According to DFT-PBEsol, neutral oxygen in an interstitial position in PtSnS4 in Imma, #74 (24-atom cell, from the pure elements) has a defect formation energy of -0.99 eV.

At the WC level, a neutral S vacancy (site 1 of 2) in Li3BS3 in Pnma (28-atom cell, from the pure elements) (remark: doubtful: it includes the strain energy of another functional's geometry) shows a defect formation energy of 3.82 eV.

At the DFT-PBEsol level, a neutral selenium interstitial in 2H-tungsten(IV) selenide (24-atom cell, W-rich) (remark: doubtful: it includes the strain energy of another functional's geometry) shows a defect formation energy of 4.62 eV.

At the DFT-PBE level, a neutral Ni vacancy in NiSbTe4 in P2/m (24-atom cell, from the pure elements) shows a defect formation energy of 1.08 eV.

According to MACE-MPA-0 (machine-learned potential), neutral hydrogen in an interstitial position in copper chromium disulfide in R3m, #160 (28-atom cell, from the pure elements) has a defect formation energy of 0.72 eV.

According to DFT-PBEsol, neutral nitrogen in an interstitial position in CuCs2F6 in Fm-3m, #225 (36-atom cell, from the pure elements) has a defect formation energy of 0.50 eV.

At the DFT-r2SCAN level, a neutral aluminum-on-indium antisite in AlInN2 in P3m1, #156 (36-atom cell, from the pure elements) shows a defect formation energy of -3.43 eV.

According to DFT-PBEsol, a neutral As vacancy (site 2 of 5) in Ga2Al4PAs5 in P3m1 (36-atom cell, from the pure elements) (remark: doubtful) has a defect formation energy of 3.20 eV.

At the MACE-MPA-0 (machine-learned potential) level, a neutral platinum vacancy in PtRu2 in Immm, #71 (27-atom cell, Ru-rich) shows a defect formation energy of 2.39 eV.

At the DFT (LDA) level, a neutral cadmium interstitial in In4CdZnO8 in F-43m, #216 (28-atom cell, from the pure elements) (remark: doubtful: it includes the strain energy of another functional's geometry) shows a defect formation energy of 2.46 eV.

According to DFT-PBEsol, a neutral hafnium vacancy in Hf2TiSi6 in C222, #21 (36-atom cell, from the pure elements) has a defect formation energy of 4.25 eV.

According to MEAM (force field), a neutral Pt interstitial in Pt in Fm-3m (27-atom cell, from the pure elements) has a defect formation energy of 9.70 eV.

At the DFT-PBEsol level, a neutral mercury interstitial in HgY in Pm-3m, #221 (32-atom cell, Y-rich) shows a defect formation energy of 3.45 eV.

According to DFT (LDA), a neutral Si-on-W antisite in TaWSi4 in C2/m (36-atom cell, from the pure elements) (remark: doubtful: it includes the strain energy of another functional's geometry) has a defect formation energy of 3.66 eV.

At the revPBE level, a neutral germanium-on-silicon antisite (next to 4 Si) in GeSi3 in P-4m2, #115 (32-atom cell, Ge-rich) (remark: doubtful: it includes the strain energy of another functional's geometry) shows a defect formation energy of 0.18 eV.

According to PBE+D3(BJ), a neutral oxygen vacancy (site 1 of 2) in Au4CaSrO8 in I-4, #82 (28-atom cell, from the pure elements) (remark: doubtful: it includes the strain energy of another functional's geometry) has a defect formation energy of 2.04 eV.